Computed values

Formula, Space group, System, Functional, Remark, Result, measured
CeNF, R3̄m, -, hybrid DFT (HSE06), -, volume 14.2 Å^3/atom, -
tetragonal CHN, I4mm, at 4 GPa, HSE06+D3, -, electron effective mass 1.21 mₑ, -
Pd₄Se, P4̄2₁c, -, rMS-RPBEl, doubtful: it includes the strain energy of another functional's geometry, formation enthalpy -0.13 eV atom⁻¹, -
Fe3Rh2PtNi2, Cm, -, HSEsol, -, density of states N(E) averaged over approximately E_F ± 0.2 eV 0.384 states/eV per atom; degree of spin polarisation around E_F -44.08 %; largest single-site spin moment (m_max) 3.482 Bohr magnetons, -
Pb₂Bi₂Te₅, P3̄m1, -, r2SCAN+rVV10, -, density 7.980 g/cm³; average nearest-neighbor distance ⟨d_NN⟩ 3.151 Å; cell parameter a 4.499 Å; unit cell dimension c 34.92 Å; first-shell ⟨d⟩ at the Te site 3.212 Å, "Pb2Bi2Te5 (Pb2Bi2Se5 type, P-3m1): density 8.1 g/cm³ (film, from lattice parameters, electron diffraction)"
CoAgCu₃, R3m, -3% biaxial strain in the (0001) plane, DFT (r2SCAN), -, net magnetization 0.36 Bohr magnetons per atom, -
Ge₂Te, Cmcm, on the lattice of Si2Te, rVV10, -, density of states N(E) averaged over approximately E_F ± 0.2 eV 0.218 states/eV per atom, -
Cd₂Sn₂SiO₈, C2/m, at 2.5 GPa, DFT (r2SCAN), -, maximum first-shell bond length around tin 2.271 Å; relative volume change -2.451 %, -
Hf₃NbCN₃, Amm2, -, MS-PBEl, -, density of states N(E) averaged over approximately E_F ± 0.2 eV 0.292 states/eV per atom, -
Hf₂IrPdSi₂, P2₁/c, -, DFT (r2SCAN), -, calculated energy gap 0.00 eV, -
TiNi5, F-43m, -, SevenNet-l3i5 (machine-learned potential), -, bulk modulus B 228 GPa, -
C₄H₁₀F₄GeS₂, P2₁/c, at 4.5 GPa, HSE06+D3(BJ), without LO-TO splitting, ω_max(Γ) 3251 cm-1, -
BaSrIrO₄, Cmcm, -, mBEEF, "doubtful: the cells may be in different spin or electronic states, so their differences needn't come from the stated change", density of states N(E) averaged over approximately E_F ± 0.4 eV 0.455 states/eV per atom, -
GaGeSb, P3̄m1, -, hybrid DFT (HSE06), -, calculated energy gap 0.00 eV, -
Ru₄CuGa₅, P4/mmm, -, r2SCAN+SOC, -, volume 13.4 Å^3/atom, -
Ta₃TiMn₈W₄, Pm3̄m, -, PET-OMat-S (machine-learned potential), -, longitudinal acoustic velocity (polycrystalline average) 5.346 km s⁻¹; transverse elastic wave velocity in the polycrystal 2.769 km s⁻¹; θ_D from elastic constants 385.6 K, -